Computed values

| Compound | Space group | Functional | Remark | Mixing enthalpy with respect to I4/mmm RuIr3 and I4/mmm FeIr3 [meV atom⁻¹] |
|---|---|---|---|---|
| Fe1 Ir6 Ru1 | Cmmm | AM05 | not the ground state; doubtful: it includes the strain energy of another functional's geometry | 4.313 |